DFT results

hybrid DFT (HSE06) predicts that a neutral missing palladium atom (site 2 of 3) in orthorhombic Nb2RuPd5 (space group Pbam) (32-atom cell, from the pure elements) (remark: doubtful: it includes the strain energy of another functional's geometry) has a defect formation energy of 2.4 eV.
DFT (r2SCAN) predicts that the (1 0 0) tetragonal La2ReO5 surface (space group I4/m) (8.9 Å film) has a calculated band gap of 1.1 eV.
DFT-PBEsol predicts that the (1 1 0) tetragonal VPt4 surface (space group I4/m) (4.3 Å film) has a calculated band gap of 0.0 eV.
DFT-PBEsol predicts that a neutral missing hydrogen atom (next to 1 S) in triclinic Cs2H2SSe (space group P1) (36-atom cell) (remark: doubtful: differences from other cells or methods may come from unequal k-meshes, smearings or other settings) has a largest spin moment on one atom of 0.577 μB.
DFT (LDA) predicts that the (1 1 0) tetragonal Ta5W4Cu surface (space group P4/mmm) (9.1 Å film) (remark: doubtful: it includes the strain energy of another functional's geometry) has a surface energy of 3.3 J/m2.
DFT-PBEsol gives a neutral copper interstitial defect in rhombohedral FrRuF6 (space group R-3m) (24-atom cell) a net spin moment of the cell of 8 μB and a largest spin moment on one atom of 1.681 μB.
HISS gives the (11-20) hexagonal NaGeP surface (space group P63mc) (5.4 Å film) a calculated smallest direct gap of 1.933 eV.
rVV10 gives monoclinic ZrSn3Se8 (space group P2/m) (remark: doubtful: it relaxed to a cell whose proportions differ from the given one's by over 8%) a bulk modulus of 34 GPa.
DFT (r2SCAN) predicts that monoclinic Fe2Pd8Al (space group C2/m) has an energy of formation of -0.3 eV/atom.
DFT-PBEsol predicts that a selenium dopant on an oxygen site in tetragonal ruthenia (space group P42/mnm) (1 in 16) has a substitution energy of 3.8 eV.
DFT-PBEsol predicts that the (001) surface of In2Cu2Sn (space group C2/c) (5.7 Å film) has a surface energy of 0.7 J/m2.
PET-OMat-S (machine-learned potential) predicts that trigonal Co5NiCu4 (space group P3m1) has an energy of formation of 0.1 eV/atom.